## gaseous GaCl2(NMe3), name: dichloro(trimethylamine)gallium
binary-encounter-Bethe (BEB) theory on G0W0 levels//ωB97X-D3(BJ) results
remark: not checked against measurements
peak position of the electron-impact ionization cross section: 72 eV

## gaseous MgCl(OtBu), name: (tert-butoxo)chloromagnesium
binary-encounter-Bethe (BEB) theory on G0W0 levels//ωB97X-D3(BJ) results
remark: not checked against measurements
peak position of the electron-impact ionization cross section: 72 eV